Calculated properties

compound & space group & functional & remark & net magnetic moment μ [Bohr magnetons per atom] \\
\hline
La4Ce7O20 & P-1 & DFT-r2SCAN & - & 0.00 \\
Sr3NbO6 & P2_1/c & r2SCANh & the magnetic order is undecided & 0.10 \\
Zr2Fe3Ni4 & C2/m & r2SCAN+rVV10 & the magnetic order is undecided & 0.86 \\
portlandite slaked lime & - & optB86b-vdW & - & 0.00 \\
Sc7Pt2Te2 & Imm2 & r2SCAN+rVV10 & the magnetic order is undecided & 0.06 \\
Pd2Ge & I4/mmm & DFT-r2SCAN & - & 0.00 \\
AgMgGaTe3 & C2221 & r2SCAN+rVV10 & - & 0.00 \\
InAl2F9 & P-3c1 & DFT-r2SCAN & - & 0.00 \\
Y3Mg2Ru & P4/mmm & optB86b-vdW & - & 0.00 \\
ordered In0.5Al0.5BO3 & R-3 & DFT-r2SCAN & - & 0.00 \\
Lu5NiPb3 & P63/mcm & DFT-r2SCAN & - & 0.00 \\
DGG garnet & - & DFT-r2SCAN & 4f moments left out & 0.00 \\